When Fe2SeTe [P4mm] is calculated with r²SCAN, the net magnetic moment is 1.22 μB/atom.